Calculated properties

An O atom (bonded to 1 In and 2 Ga; 3.90 Å from the defect) at interstitial H (charge -1; as H on metal; nearest metals Zn at 1.6 Å, Ga at 2.0 Å, Zn at 3.0 Å, Zn at 3.1 Å and In at 3.2 Å) in low-density a-InGaZnO4 (ρ = 5.53 g/cm³) was studied in r2SCAN meta-GGA (remark: such values missed their lab check; a learned potential made the glass; usually not the lowest form at this charge), where its C_Q(¹⁷O) equals 4.67 MHz and its quadrupole asymmetry parameter η equals 0.34.